First-principles data

We ran MACE-MPA-0 (machine-learned potential) on InBi [P4/nmm] (-1% uniaxial strain along [110]) (remark: doubtful: it relaxed to a cell whose proportions differ from the given one's by over 8%) and found that its energy relative to the unstrained cell is 0.249 meV/atom and its uniaxial stress, positive in tension is -0.249 GPa. When Pt4ScEu3 [P4/mmm] is calculated with DFT-PBEsol, the lattice constant a is 3.410 Å, the lattice constant c is 14.15 Å, the density is 12.93 g/cm³ and the mean distance to the nearest neighbour is 2.942 Å. When Ti4Te5S [C2/m] (on the lattice of Zr4Te5S) is calculated with DFT-r2SCAN, the mean distance to the nearest neighbour is 2.632 Å. When Mg2Zn3O5 [Imm2] (-4.5% biaxial strain in the (001) plane) is calculated with DFT-r2SCAN, the volume is 11.5 Å³ per atom.